Calculated properties

[r2SCAN on HSE06 geometries] GaAs, Ti_i defect, charge +2, spin 1, about C3v symmetry, nucleus: As with 4 Ga at 2.49 to 2.56 Å and 1 Ti at 2.80 Å, 2.8 Å from the atom with the most spin, mean of 3 alike: ⁷⁵As nuclear quadrupole coupling constant = 33.5 MHz, atomic spin population (Voronoi partitioning) = 0.018 electrons